Simulation summary

optB86b-vdW run on BiGaO3 (space group Cm) finished: enthalpy of formation = -1.7 eV atom⁻¹
DFT-r2SCAN run on Ag2IrWO6 (space group R-3, no. 148) finished: enthalpy of formation = -1.1 eV atom⁻¹
DFT-r2SCAN run on MnNi4Al6 (space group Immm, no. 71) finished: enthalpy of formation = -0.5 eV atom⁻¹
r2SCAN+rVV10 run on Sr2Y2Se5 (space group Pnnm, no. 58) finished: enthalpy of formation = -2.3 eV atom⁻¹
r2SCAN+U run on NiO2 (space group Pnnm, no. 58) finished: enthalpy of formation = -0.8 eV atom⁻¹
DFT-r2SCAN run on Be2Mo2BN5 (space group R3m) finished: enthalpy of formation = -0.9 eV atom⁻¹
DFT-r2SCAN run on CaMn3O4 (space group P21212) finished: enthalpy of formation = -2.2 eV atom⁻¹
DFT-r2SCAN run on BaY2SnSe6 (space group Pnma, no. 62) finished: enthalpy of formation = -1.7 eV atom⁻¹
r2SCAN+rVV10 run on MgAuInS2 (space group P21/m) finished: enthalpy of formation = -0.9 eV atom⁻¹
optB86b-vdW run on rhombohedral BiAlO3 finished: enthalpy of formation = -2.3 eV atom⁻¹
DFT-r2SCAN run on Al3SbO6 (space group Cmc21, no. 36) finished: enthalpy of formation = -2.8 eV atom⁻¹
r2SCAN+U run on SrYCuFeO5 (space group P4mm) finished: enthalpy of formation = -2.5 eV atom⁻¹
r2SCAN+rVV10 run on SrInRuO5 (space group C2/c, no. 15) finished: enthalpy of formation = -1.9 eV atom⁻¹
DFT-r2SCAN run on Sr2RhO5 (space group Pna21, no. 33) finished: enthalpy of formation = -1.9 eV atom⁻¹
DFT-r2SCAN run on BaNiC (space group I4/mmm, no. 139) finished: enthalpy of formation = 0.2 eV atom⁻¹
r2SCAN+rVV10 run on Mg2HfAs (space group Cmcm, no. 63) finished: enthalpy of formation = -0.3 eV atom⁻¹